First-principles data

| crystal | case | functional | remark | reaction energy from separated reactants to product [eV] |
|---|---|---|---|---|
| pristine GaN(10-10) | etch step SF4(g) → F (on 1 Ga) + SF3 (on 1 Ga and 1 N) (SF4 breaking its S-F bond), cell area 0.99 nm² | rev-vdW-DF2//r2SCAN+rVV10 | not checked against measurements | -2.06 |